Computed values

* FrRb2Au3 (P4/mmm), neutral Au vacancy (next to 6 Au, 4 Fr and 4 Rb), 24-atom cell, from the pure elements: PET-MAD-S 1.6 (machine-learned potential) defect formation energy 0.06 eV
* Rb2KNbO4 (I-42m), neutral native O interstitial, pure-element reservoirs, 32-atom supercell: r2SCAN defect formation energy 0.18 eV
* In9Sn2Bi (P4/mmm), neutral Sn-on-In antisite (site 3 of 4), pure-element reservoirs, 24-atom supercell: PBEsol defect formation energy -0.01 eV
* PtPdAg14 (Amm2), neutral Ag-site vacancy (site 4 of 7), pure-element reservoirs, 32-atom supercell: r2SCAN+SOC (remark: doubtful: it includes the strain energy of another functional's geometry) defect formation energy 0.75 eV
* CaLa2CoBi (P4/mmm), neutral La-site vacancy, pure-element reservoirs, 30-atom supercell: r2SCAN+rVV10 defect formation energy 1.86 eV
* Y3NO3 (R-3m), neutral O-site vacancy, pure-element reservoirs, 28-atom supercell: HSE06 (remark: doubtful: it includes the strain energy of another functional's geometry) defect formation energy 6.76 eV
* In3AlPSb3 (Pmm2), neutral Sb-on-In antisite (site 3 of 3), pure-element reservoirs, 32-atom supercell: HSE06 (remark: doubtful: it includes the strain energy of another functional's geometry) defect formation energy 1.95 eV
* InGa3Al2N6 (C222), neutral H interstitial, 24-atom cell, from the pure elements: r2SCAN defect formation energy 3.07 eV